First-principles data

Compound & Symmetry & Theory & Result \\
\hline
FeMnLi$_{2}$O$_{4}$ & I-4m2 & r2SCAN+U & E$_{form}$ -2.03 eV/atom \\
InYAs$_{2}$O$_{8}$ & I-4m2 & a learned potential, on a structure that the potential relaxed and DFT didn't & V$_{MLIP}$ (MLIP-relaxed geometry, not DFT-relaxed) 12.38 Å3/atom; MLIP formation energy (MLIP-relaxed structure, no DFT relaxation) -2.212 eV/atom; ML-potential decomposition energy (negative if stable, structure relaxed by the potential and not by DFT) 30 meV/atom \\
TlKCl$_{2}$ & P4/mmm & r2SCAN+rVV10 & lowest optical phonon frequency at Γ 32 cm-1; wavenumber of the highest vibrational mode at the Brillouin zone center with TO–LO splitting 196 cm-1; average frequency ω$_{avg}$ of the polar lattice vibrations 78 cm-1 \\
Pd$_{3}$Li$_{2}$Na & R3m & r²SCAN & E$_{form}$ -0.28 eV/atom \\